Computed values

| Compound | Space group | experiment | Method | Result |
|---|---|---|---|---|
| FeSiTi | Pnma | - | r2SCAN meta-GGA | net moment 0.66 μB per atom |
| BaO7Ru2 | Ama2 | - | r2SCAN meta-GGA | lead of the best altermagnetic order over the best other -91.2 meV per magnetic atom |
| HfLiMgNbO6 | R3 | - | G0W0 with the Bethe-Salpeter equation (from r²SCAN) | theoretical optical gap by G0W0 and the Bethe-Salpeter equation 5.07 eV; energy of the lowest direct exciton by G0W0 and the Bethe-Salpeter equation 5.10 eV; theoretical binding energy of the exciton that the optical gap counts 1.38 eV |
| Ag2NbO3 | Pmma | - | r2SCAN meta-GGA | energy of formation -1.69 eV per atom |
| (11-22) Co3MnTa2 surface | P63/mmc | - | r²SCAN+rVV10 | work function 4.47 eV |
| Ca3O2 | Fddd | - | r2SCAN meta-GGA | net moment 0.00 μB per atom |
| Fe3Ni3P2 | C2 | - | r2SCAN meta-GGA | energy of formation -0.36 eV per atom |
| NaCaSb | F-43m | - | the relaxation of a second structure type (r²SCAN) | theoretical change of the functional's gap to the ZrBeSi-type form -1.52 eV; change of volume to the ZrBeSi-type form -14.9 % |
| O5Sn2V | P21/c | - | r²SCAN+U+rVV10 | volume 12.2 Å³ per atom |
| BiMoO4 | Cmcm | - | r²SCAN+rVV10 | energy of formation -1.88 eV per atom |
| CrCu3O12Tc3Y | R-3 | - | r²SCAN+U+rVV10 | largest atomic moment 2.34 μB; magnetisation 0.17 T; lead of parallel spins over the best other order -169.5 meV per magnetic atom |
| KCN (potassium cyanide) | Cc | KCN (NaCl type, Fm-3m): bulk modulus 14.3 GPa | r2SCAN meta-GGA | bulk modulus 16 GPa |